Simulation summary

formula; symmetry; system; functional; result; observed
CdCl2; R-3m; sheet, 1 layer; WC; valence band maximum below the vacuum level 7.97 eV; -
4H-gallium selenide; -; sheet, 1L nanosheet; r2SCAN+D3(BJ); electron affinity χ 3.50 eV; GaSe (phase not stated): electron affinity = 3.35 eV